Zn7Fe22O40 (Cm) / r2SCAN+U / largest atomic moment: 4.00 μB / magnetisation: 1.24 T / lead of parallel spins over the best other order: -91 meV per magnetic atom
Mg2MnSnO6 (R3, rhombohedral) / r2SCAN+U+rVV10 / largest atomic moment: 2.65 μB / magnetisation: 0.34 T / lead of parallel spins over the best other order: 3 meV per magnetic atom
SrMnO2(SO4) (P2_1/m, monoclinic) / r2SCAN+U / largest atomic moment: 2.50 μB / magnetisation: 0.00 T / lead of parallel spins over the best other order: -5 meV per magnetic atom
Sr2ZnCoO4 (P2_1/m, monoclinic) / r2SCAN+U / largest atomic moment: 2.43 μB / magnetisation: 0.00 T / lead of parallel spins over the best other order: -32 meV per magnetic atom
MgFe2Al2HfV2O12 (P1) / r2SCAN+U / largest atomic moment: 3.85 μB / magnetisation: 0.35 T / lead of parallel spins over the best other order: -62 meV per magnetic atom
Na3PbTi2(CN2)6 (P-31m, trigonal) / DFT (r2SCAN) (remark: the magnetic order is undecided) / largest atomic moment: 0.39 μB / magnetisation: 0.04 T / lead of parallel spins over the best other order: 0.0 meV per magnetic atom
Th5Co9Si11 (I-4, tetragonal) / DFT (r2SCAN) / largest atomic moment: 0.91 μB / magnetisation: 0.20 T / size of the spin polarisation at Fermi level: 12 % / lead of parallel spins over the best other order: 8 meV per magnetic atom
Bi2IrO5 (C2/m, monoclinic) / r2SCAN+rVV10 / largest atomic moment: 0.31 μB / magnetisation: 0.00 T / size of the spin polarisation at Fermi level: 0.00 % / lead of parallel spins over the best other order: -18 meV per magnetic atom